Within HSE06 ΔSCF on r2SCAN+rVV10 geometries, a surface Ti atom (bonded to 5 O, and to Cl of the adsorbate; 1.0 Å below the adsorbate-free surface's top heavy atom) beside reacted SiMe3Cl (split into C3H9Si (on O) and Cl (on Ti)) on bare rutile TiO2(110) (coverage 0.87 per nm²) (remark: its lab check passed, but had no case like this; its calibration, in a metal, may not carry over; other products may be lower; less sure, as electrons probably drifted into a level that the hole pulls down; less sure for a transition metal in a compound) is found to have a Ti 2p3/2 binding energy (referenced to the vacuum level of the adsorbate-free surface, calibrated to one measured line) of 464.24 eV.